Simulation summary

- rhombohedral Fe3Ga2 (10-11) surface (R-3m), 6.7 Å film: HSE calculated band gap 0.00 eV
- monoclinic GaAl2AsSb2 (010) surface (Cm), 4.2 Å film: rSCAN ionization potential 5.44 eV
- CsCa2O6I (R3): SevenNet-0 (machine-learned potential) bulk modulus 67 GPa
- monoclinic zinc molybdate, substitutional selenium on the zinc site, 1 in 4: PBEsol+DMFT largest lasting moment of a d shell in the paramagnet 0.864 μB, largest instantaneous moment of a d shell 1.646 μB
- rhombohedral PdPbF6 (R-3), substitutional oxygen on the fluorine site, 1 in 24: GGA-PBEsol substitution energy 2.77 eV
- Sn3SiO8 (Immm): rigid-ion Morse (force field) volume 11.1 Å³/atom
- hexagonal Hf6CoGa2 (P-62m), substitutional molybdenum on the hafnium site (13-fold site), 8.33% Mo: PBEsol+DMFT largest lasting moment of a d shell in the paramagnet 0.149 μB, largest instantaneous moment of a d shell 1.839 μB
- tetragonal Ti2Ir2In (P4/mbm): r2SCAN+SOC density of states within about 0.4 eV of the Fermi level 0.573 states/eV per atom